First-principles data

## Ba2RhZn4 (I4/mmm)
r²SCAN results
DOS(E_F): 0.63 per eV per atom